Computed values

tetragonal Sr2PdAg (No. 123) by HISS → bulk modulus 32 GPa
Au2S (Pn-3m) by M05-2X → calculated band gap 5.33 eV
rhombohedral NaLi2BiI6 (No. 146) by hybrid DFT (HSE06) → calculated smallest direct gap 3.530 eV
orthorhombic K2Na2MgZn3P4 (No. 42), ε_[100] = +2%, uniaxial by DFT (r2SCAN) → calculated smallest direct gap 1.266 eV
orthorhombic Ba4TeSeH4 (No. 65) by DFT (PBEsol) (remark: doubtful) → hole mass (harmonic mean over directions) 1.760 m_e
monoclinic ZrSnSi2CGe3 (No. 8) by hybrid DFT (HSE06) (remark: without LO-TO splitting) → highest zone-center phonon 719 cm-1
Ba2RhPd (R3m), +2.25% uniaxial strain along [1-100], other dimensions held by PET-OMAD-S (machine-learned potential) (remark: without LO-TO splitting) → highest zone-center phonon 172 cm-1
tetragonal TiPd5P (No. 123) by hybrid DFT (HSE06) → volume 14.8 Å³/atom
orthorhombic ordered Cd0.5Mg0.5Se (No. 26) by hybrid DFT (HSE06) → density 4.423 g/cm³, mean distance to the nearest neighbour 2.598 Å, lattice constant a 4.291 Å, lattice constant b 7.406 Å, lattice constant c 6.963 Å, mean distance from the Mg site to its 4 nearest neighbours 2.580 Å
rhombohedral LaPd2Ga (No. 166) by rSCAN → density of states within about 0.2 eV of the Fermi level 0.520 states/eV per atom, mean Fermi velocity 5.682 10⁵ m/s
Fe3PdC (Pm-3m) by DFT (r2SCAN) → volume 11.6 Å³/atom
trigonal HfRuI6 (No. 162) by HSE06+D3 → calculated smallest direct gap 2.635 eV
trigonal Pd9In2Sn (No. 164) by hybrid DFT (HSE06) → volume 16.0 Å³/atom
rhombohedral ZnAlPSe (No. 160), (0001) in-plane biaxial strain of +2.4% by MN15-L → calculated smallest direct gap 2.750 eV
hexagonal Al2C (No. 194) by PET-MAD-S 1.6 (machine-learned potential) (remark: without LO-TO splitting) → highest zone-center phonon 612 cm-1
tetragonal Ti2ZnIn (No. 123) by HSEsol → density of states within about 0.2 eV of the Fermi level 0.638 states/eV per atom, mean Fermi velocity 4.165 10⁵ m/s, shear modulus (Hill average) 62.65 GPa, Young's modulus (Hill average) 160.0 GPa, elastic constant C11 175.5 GPa, elastic constant C12 80.19 GPa
trigonal HgMn3SeTe3 (No. 156), lattice parameters set to HgZn3SeTe3 values by PET-OMat-S (machine-learned potential) → lowest optical phonon at the zone centre (negative if imaginary) 12.71 cm⁻¹
orthorhombic MgH2 (No. 62) by DFT (LDA) → formation energy -0.25 eV/atom [experimental value: MgH2 (P42/mnm): formation enthalpy = -75.31 kJ/mol]
tetragonal CsMg4Bi3 (No. 123) by rSCAN → hole mass (harmonic mean over directions) 0.718 m_e
monoclinic La2Y2PSbBi2 (No. 10), (100) in-plane biaxial strain of +1.2% by PET-MAD-S 1.6 (machine-learned potential) (remark: without LO-TO splitting) → highest zone-center phonon 208 cm-1
Ag3SiF7 (Cm) by DFT (LDA) → electron effective mass 0.68 m_e
AsSeCl (C2/m), at 3 GPa by rVV10 → volume 23.4 Å³/atom
SrY2F8 (C2/m), -0.5% uniaxial strain along [001] by HSE06+BSE → binding energy of the lowest direct exciton 1.693 eV, energy of the lowest bright exciton 7.794 eV, refractive index at 589 nm with excitons 1.635
orthorhombic GaAl2As3 (No. 36) by DFT (r2SCAN) (remark: without LO-TO splitting) → highest zone-center phonon 374 cm-1